First-principles data

With DFT-r2SCAN, we obtain for Fe6H (space group C2/m, monoclinic) a net magnetic moment μ of 2.3 μB/atom.

Calculations on Mn2NiCu (space group I4/mmm, tetragonal) with DFT-r2SCAN yield a formation energy from the elements of -0.1 eV per atom.

With DFT-r2SCAN, we obtain for Mn4GeSi3 (space group R3, rhombohedral) a mean atomic volume of 12 A^3/atom.

Calculations on Ag2HgSiS4 (space group I-4, tetragonal) with r2SCAN+rVV10 yield a mean atomic volume of 22 A^3/atom.

With DFT-r2SCAN, we obtain for Y2Mg4C3Se (space group P-3m1, trigonal) a formation energy from the elements of -0.3 eV per atom.

With DFT-r2SCAN, we obtain for Y2WN4 (space group Pnma, orthorhombic) a mass density of 7.08 g/cm^3 and a cohesive energy of 6.49 eV per atom.

With r2SCAN+U, we obtain for NiInO3 (space group P4/mbm, tetragonal) a site magnetic moment (max.) of 1.12 μB, a magnetic polarization J of 0.23 T, a magnitude of the spin polarisation P at the Fermi energy of 100 % and a magnetic energy difference ΔE = E_other − E_FM (lowest-energy other order) of 54 meV per magnetic atom.

Calculations on a (0 1 1) slab of TiP2S6 (space group Fdd2, orthorhombic) with DFT-r2SCAN (remark: may be polar) yield a surface energy of 0.2 J/m2.

Calculations on Mg2Al2O5 (space group Imma) with DFT-r2SCAN yield a mass density of 3.60 g/cm^3, a decomposition energy (negative if stable) of 36 meV per atom and a cohesive energy of 5.91 eV per atom.

Calculations on CuNi2O3 (space group C2/m, monoclinic) with r2SCAN+U yield a compression modulus of 191 GPa.

Calculations on a (2 0 1) slab of HfSb (space group P213, cubic) with DFT-PBEsol yield a workfunction of 4.1 eV.

Calculations on Sm2Co2Si2B (space group C2/m, monoclinic) with DFT-r2SCAN yield a shear modulus G of 70 GPa and a modulus of elasticity in tension of 172 GPa.